DFT results

Au6Ag2Zn3 (C2/m), (001) surface, 10.3 Å film by DFT (r2SCAN) -> mean distance to the nearest neighbour 2.647 Å, distance between the film's outermost nuclei 8.998 Å, shortest distance between two atoms 2.578 Å
antifluorite dicalcium stannide, As incorporated on the Sn sublattice, substituted fraction x = 1/8 by DFT (r2SCAN) (remark: doubtful: the moment doesn't fit the electron count, so bands are partly filled on this k-mesh) -> computed widest gap near the Fermi level 0.676 eV, computed gap between filled and empty levels 0.000 eV [experiment: undoped Ca2Sn (PbCl2 type, Pnma): band gap = 0.9 eV]
CdIn2O4 (I41/amd), Hf substituting for In, 1 in 8 by hybrid DFT (HSE06) -> computed widest gap near the Fermi level 2.371 eV, computed gap between filled and empty levels 0.000 eV
La₃B₂N₄(100) (Immm), thickness t = 5.4 Å by N12 (remark: doubtful: the cells may differ in a second way, such as a distortion that only some of them made, so their differences needn't come from the stated change) -> work function 2.79 eV
Pb8Se3Te2S3 (P2/m) by DFT (r2SCAN) -> mean distance from Te to its 6 nearest neighbours 3.146 Å, mean distance from S to its 6 nearest neighbours 3.091 Å
Ti₂WMoC₄(010) (C2/m), thickness t = 4.6 Å by DFT (PBEsol) -> surface energy 3.40 J/m²
Ta₂V₃Cu (R3̄m) by SG4 -> density of states within about 0.4 eV of the Fermi level 1.155 states/eV per atom
Ca2Pd4InSb3 (P-4m2), neutral Pd-on-Ca antisite, 30-atom cell by BEEF-vdW -> density of states within about 0.4 eV of the Fermi level 0.497 states/eV per atom
Ba3V2O8 (R-3m), Sr substituting for Ba (10-fold site), 16.7% Sr by hybrid DFT (HSE06) -> lattice constant a 5.777 Å, lattice constant c 21.04 Å, mean distance from the doped site to its 10 nearest neighbours 2.833 Å, change in volume per atom -1.978 %
SrAu10Al2 (P-1), Pt substituting for Au (next to 2 Al, 7 Au and 1 Sr), 1 in 20 by DFT (r2SCAN) -> density of states within about 0.4 eV of the Fermi level 0.252 states/eV per atom
In₅PAsSb₃ (Imm2), neutral In vacancy defect (site 3 of 5), 30-atom supercell, elemental reference states by DFT (r2SCAN) -> defect formation energy 2.75 eV
KRhF6 (R-3), (11-20) surface, 3.7 Å film by HSE12s -> largest spin moment on one atom 1.299 μB
W₃Pd (Pm3̄n) by DFT (r2SCAN) -> volume 15.6 Å³ per atom
copper(III) fluoride (Im3̄), neutral native Cu interstitial, F-rich case, periodic cell with 32 atoms by DFT (PBEsol) -> defect formation energy 2.64 eV
Rh₂B(010) (Pnma), thickness t = 3.8 Å by hybrid DFT (HSE06) -> computed band gap 0.00 eV
GeSi₃C (R3̄m) by DFT (r2SCAN) -> density of states within about 0.4 eV of the Fermi level 0.053 states/eV per atom
W₃Cr₂N₅ (P6̄m2), Ti incorporated on the W sublattice (site 2 of 2), substituted fraction x = 1/12 by DFT (PBEsol) -> density of states within about 0.4 eV of the Fermi level 0.638 states/eV per atom
Tl8S2TeSe (P-1) by DFT (r2SCAN) -> energy of formation -0.40 eV per atom
Co₃PtNi₃ (P6₃/m) by MACE-MPA-0 (machine-learned potential) -> volume 11.8 Å³ per atom
V₂MnPd₆(001) (C2/m), thickness t = 7.7 Å by DFT (PBEsol) (remark: doubtful) -> surface energy 2.09 J/m²
La6GeBi2Te3 (C2/m), neutral Ge-on-Bi antisite, 36-atom cell by r2SCAN+rVV10 -> density of states within about 0.4 eV of the Fermi level 0.352 states/eV per atom
SrPdSn (P-62m) by hybrid DFT (HSE06) -> volume 24.6 Å³ per atom
NiAgCu₂In₂ (P3m1), Pd incorporated on the Ag sublattice, substituted fraction x = 1/6 by hybrid DFT (HSE06) -> substitution energy -1.01 eV
GeSi₅ (P2₁/m) by hybrid DFT (HSE06) -> volume 20.5 Å³ per atom